Compound  Symmetry  Case  Functional  Remark  Result  expt.
rhombohedral Al3Zn3Hf  R-3m, No. 166  -  SevenNet-0 (machine-learned potential)  -  second-order elastic constant C44 24.98 GPa; maximum zone-centre phonon frequency ω_max of the modelled cell 279.2 cm-1; polycrystalline Poisson's ratio ν (Hill average) 0.335; longitudinal wave velocity of the polycrystalline aggregate 4.491 km s⁻¹; transverse wave speed c_T in a polycrystalline solid 2.240 km s⁻¹; Debye temperature from elastic constants 283.7 K  -
CaTlBr3  P21/m  sheet, 1 layer  r2SCAN+rVV10  -  electron affinity (EA) 2.45 eV  -
tetragonal Nb2S  P4/nmm, No. 129  -  MS-PBEl  -  DOS within ~0.4 eV of E_F 0.567 states/eV per atom  -
Cu3VSeS3  R3m  -  DFT (r2SCAN)  -  average volume per atom 20.0 Å^3/atom  -
trigonal Y3GeTe2  P-3m1, No. 164  (10-10) surface plane, thickness t = 11.0 Å  hybrid DFT (HSE06)  doubtful: it includes the strain energy of another functional's geometry  γ_surf 1.08 J/m²  -
tetragonal Cu7Ag2  I4/mmm, No. 139  -  MEAM (force field)  doubtful: it relaxed to a cell whose proportions differ from the given one's by over 8%; without LO-TO splitting  highest-frequency Γ mode without LO–TO splitting 223 cm-1  -
monoclinic TiSi7C8  Cm, No. 8  neutral V(C) defect (site 1 of 8), 32 atoms per supercell  GFN1-xTB (tight binding)  -  calculated widest band gap in the vicinity of the Fermi level 0.420 eV; calculated highest occupied to lowest unoccupied eigenvalue gap 0.015 eV  -
tetragonal Pd4Te  P-42_1c, No. 114  (110) surface plane, thickness t = 3.8 Å  HISS  -  calculated E_gap 0.00 eV  -
CoFCl  P21/m  sheet, 2 layers  hybrid DFT (HSE06)  -  largest local magnetic moment (spin contribution) 2.688 μB  -
monoclinic ZrSn2F8  C2/m, No. 12  Au(Sn) defect, 1 of 6 replaced  BEEF-vdW  doubtful: it includes the strain energy of another functional's geometry  substitutional energy 5.05 eV  -
wurtzite GaN  P63mc  -  DFT-PBEsol  -  cell parameter a 3.183 Å; unit-cell edge length c 5.185 Å  a = 3.189, c = 5.186 Å (wurtzite, single crystal, 5e+19 carriers per cm³, 298 K, platelets grown at high pressure, high free-electron concentration, X-ray diffraction)
Sr3SiO5  P4/ncc  -  r2SCAN+D3(BJ)  -  formation energy from the elements -3.28 eV/atom  -